DFT results

We ran HSE06 on a rhodium dopant on a hafnium site (Rh_Hf) in m-hafnia and found that its lowest stable charge is -3 e. We ran HSE06 on a carbon dopant on a molybdenum site (C_Mo) in 2H-molybdenum disulphide (remark: a charge may not be stable) and found that its lowest stable charge is -2 e. We ran r2SCAN with HSE06 band edges on a rhodium dopant on a silicon site (Rh_Si) in beta-silicon nitride (remark: a charge may not be stable; the carriers may be the host's own; a further charge may be stable) and found that its lowest stable charge is -5 e. We ran DD-RSH-CAM on a tungsten dopant on a carbon site (W_C) in 3C-silicon carbide in F-43m, #216 (remark: a further charge may be stable) and found that its lowest stable charge is 0.00 e.